- cubic AlGe7Li (P-43m): r²SCAN crystallographic density D_x 4.66 g/cm3, energy relative to competing phases 46 meV per atom, cohesive energy (E_coh) 3.66 eV per atom, N(E_F) 0.01 per eV per atom
- CoNi2Si6 (Immm): r²SCAN calculated bandgap 0.00 eV
- kesterite Ag2CdS4Sn, temperature: 300: r2SCAN+rVV10 c-axis lattice thermal conductivity at room temperature from the Boltzmann transport equation with r2SCAN 0.45 W m-1 K-1
- tetragonal Ag4Mg (I4/m): r²SCAN r2SCAN square-wire resistivity ρ (w = 8 nm, T = 300 K) 12.9 μΩ·cm
- tetragonal Ge2Ru4TaY (P4/mmm): r²SCAN shear modulus 99 GPa, Young's modulus 257 GPa
- rhombohedral C6F2Rb3 (R-3m): r²SCAN bulk modulus 62 GPa
- tetragonal B2Co2Dy (I4/mmm), (001) surface plane, non-spin-polarized: r²SCAN specific surface energy 2.05 J/m^2
- Ni2Ge (Pnma), (013) surface, no spin: r²SCAN workfunction 4.94 eV
- monoclinic Cr16O23 (C2): r2SCAN+U site magnetic moment (max.) 2.51 μ_B, spontaneous magnetization 0.00 T, min(E_non-FM) − E_FM -61 meV per magnetic atom
- trigonal Ag3Te3Y (P-31m): r2SCAN+rVV10 average volume per atom 27.3 A^3/atom
- hexagonal FMoO2 (P6_3/m): r2SCAN+U (remark: the magnetic order is undecided) site magnetic moment (max.) 0.43 μ_B, spontaneous magnetization 0.06 T, min(E_non-FM) − E_FM 0.0 meV per magnetic atom
- Nb6InSi (Pmna): r²SCAN average volume per atom 17.7 A^3/atom